{"formula": "Zr₂HfC₃", "sg": "C2/m", "xc": "r²SCAN", "average Hf Bader charge [e]": 2.05, "average Zr Bader charge [e]": 2.01, "average C Bader charge [e]": -2.02}